Simulation summary

Task: estimate the GGA-PBEsol result for ReW2O8F (space group No. 12).
Answer: incompressibility 229 GPa